Calculated properties

r2SCAN ΔSCF on r2SCAN+rVV10 geometries gives a surface Co atom (bonded to 9 Co, and to B of the adsorbate; level with the adsorbate-free surface's top heavy atom) beside the adsorbed product of the step B2H6 → H* + B2H5* (B2H6 dissociates at its B-H bond) on bare (0001)-oriented cobalt surface (at a coverage of 1.19/nm²) (remark: its lab check passed, but had no case like this; the product may have lower forms; about the mean of a spin-split line) a XPS chemical shift of Co 2p3/2 from the substrate component of -0.05 eV, an initial-state Co 2p3/2 chemical shift referenced to the substrate signal of -0.09 eV and a final-state (screening) contribution to the Co 2p3/2 binding energy shift from the substrate line of 0.04 eV.